r2SCAN predicts that Zn₃Sb₂O₆ (space group P2₁/c) (remark: doubtful) has a hole effective mass m_h* harmonically averaged over directions of 2.921 m₀.